crystal	symmetry	case	theory	remark	E_surf [J/m2]
BaTiSi₂O₇	P4bm, no. 100	(100) surface	r²SCAN	-	0.99
BeSe	P6₃mc, no. 186	(101̄0) surface	r2SCAN+rVV10	-	0.82
CaMgPd₂	Fm3̄m, no. 225	(311) surface	r²SCAN	-	0.97
ordered Ga₀.₅Al₀.₅N	R3m, no. 160	(011̄5) surface	r²SCAN	may be polar	2.84
V₃AlC₂	P6₃/mmc, no. 194	(101̄1) surface	r²SCAN	-	2.39
BiRu₂O₇	I2₁2₁2₁, no. 24	(110) surface	r²SCAN	-	0.22
K₃Li₄Lu₇SnO₁₆	R3m, no. 160	(0001) surface	r²SCAN	may be polar	0.52
Co₃IrGe₃Sb₆Te₃	R3̄, no. 148	(101̄1) surface, spin-paired calculation	r²SCAN	-	0.82
ordered CdSb₀.₅As₀.₅	P2₁2₁2₁, no. 19	(010) surface	r2SCAN+rVV10	-	0.58
BaPd5Sb4	I-4	(310) surface	r²SCAN	-	0.54
KTlTe	Pnma, no. 62	(011) surface	r2SCAN+rVV10	-	0.31
Nd₄O₅Se	P3̄m1, no. 164	(011̄1) surface	r2SCAN+rVV10	-	1.11
HgSe₂	Pa3̄, no. 205	(100) surface	r2SCAN+rVV10	-	0.30
NaCa₂Lu₂AsS₄	C2/m, no. 12	(312̄) surface	r²SCAN	-	0.54
MgAuZn	P4/nmm, no. 129	(110) surface	r²SCAN	-	0.83
Tl₃InSb₂Te₂Se₄	C2/m, no. 12	(301̄) surface	r²SCAN	-	0.21
Pd₃RuO₈	R3̄m, no. 166	(101̄1) surface	r²SCAN	-	0.92
Ba₂TiNb₂WO₁₂	P1, no. 1	(001) surface	r2SCAN+rVV10	-	0.97
MgHf₃N₄	P6₃/mmc, no. 194	(0001) surface	r²SCAN	-	2.10
Ca₂AlGeO₆	Fm3̄m, no. 225	(210) surface	r2SCAN+rVV10	-	1.23
2H-AlP	-	(101̄3) surface	r²SCAN	-	1.18
TeO₂	P3₂21, no. 154	(101̄0) surface	r²SCAN	-	0.11
PtSi₂P₂	C2/c, no. 15	(131) surface	r²SCAN	-	0.98
LiLuMo₃O₈	P6₃mc, no. 186	(0001) surface	r2SCAN+U	may be polar	1.67
Ba₂GaPSe₂	Pnma, no. 62	(100) surface	r²SCAN	-	0.53
(SF₃)(BF₄)	P2₁/m, no. 11	(102̄) surface	r2SCAN+rVV10	-	0.12
CuSi₂P₃	Cmc2₁, no. 36	(110) surface	r²SCAN	-	0.76
Sr₂Si₅N₈	Cc, no. 9	(010) surface	r²SCAN	-	1.77
CuScS₂	Pnma, no. 62	(101) surface	r²SCAN	-	0.56
Ti3Mo4C7	R-3m	(01-12) surface	r²SCAN	-	2.90
MoTe₃O₉	P31c, no. 159	(101̄1) surface	r2SCAN+rVV10	-	0.64
Mn₂Co₄AlSn	R3̄m, no. 166	(112̄0) surface	r²SCAN	-	1.99